Calculated properties

Sn3(PO4)2 (C2/c, #15) by DFT (r2SCAN) -> electron effective mass 0.76 m0